Computed values

r2SCAN on r2SCAN+rVV10 geometries predicts that a surface Ru atom (bonded to 9 Ru, and to Cl of the adsorbate; 1.2 Å below the adsorbate-free surface's top heavy atom; one of 3 alike) beside reacted SiCl4 (split into Cl2Si (on O and Ru) and 2 × Cl (on Ru)) on Ru(0001), with a quarter layer of O in hcp hollows (2×2) (coverage 0.99 per nm²) (remark: other products may be lower) has a ground-state partial charge on Ru from Bader analysis of 0.12 e, a Q_Bader of Ru (final state, incl. core-hole charge) of -0.17 e and a CLS_max − CLS_min for Ru 3d5/2 over like atoms (initial state) of 0.16 eV.